PBEsol gives Ga_Si (site 2 of 2) in alpha-Si3N4 (1 out of 12) a substitutional energy of 3.66 eV. PBEsol predicts that Cu_Co in FeCoPdNi [Pmmm] (x_Cu = 12.5%) has a unit-cell parameter a of 3.567 angstrom, a unit-cell parameter b of 3.598 angstrom, a c-axis length of 3.680 angstrom, a ⟨d⟩ from the doped site to its 12 NNs of 2.577 angstrom and a relative change in volume per atom of 0.262 %. rev-vdW-DF2 gives a sheet of SnCdSSe [R3m] (1 layer thick) (remark: doubtful) a conduction band minimum below the vacuum level of 4.64 eV. PBEsol gives La4SO3Te2 [C222] an orientationally averaged electronic relative permittivity ε_r,∞ of 7.670 and an orientationally averaged refractive index in the long-wavelength limit of 2.769. rVV10 predicts that a (001) slab of face-centered cubic Pd (15.5 Å slab) has a vacuum work function of 5.40 eV. In experiments on Pd (Fm-3m), the work function is 4.99 eV (value at 0 K, vacuum thermionic emission). PBE predicts that the (11-20) surface of LaYSb2 [R-3m] (6.8 Å film) has a surface energy σ of 1.02 J m-2. vdW-DF-cx predicts that Cd_Zn^× in ordered Cd0.6Zn0.4O [R-3m] (30-site supercell) has a density of electronic states g(E) within roughly 0.4 eV on either side of the Fermi level of 0.026 states/eV per atom. PBE0@PBE gives a (100) slab of tetragonal ZrO2 (5.4 Å slab) a theoretical E_gap of 5.15 eV. Experiment gives bulk ZrO2 (tetragonal, P42/nmc) a band gap of 5.8 eV.